Simulation summary

wurtzite GaN, vacancy–aluminum complex (VGa–AlGa), charge 0, spin 3/2, about Cs symmetry, nucleus: Ga with 4 N at 1.91 to 1.96 Å, 3.83 Å from the atom with the most spin, mean of 2 alike by HSE06 hybrid DFT (remark: the isotropic part lacks core polarization) => gallium-69 hyperfine parameter along the principal axis of weakest coupling -29.8 MHz, gallium-69 hyperfine parameter along the principal axis of second-strongest coupling -30.6 MHz, gallium-69 hyperfine parameter along the principal axis of strongest coupling -31.3 MHz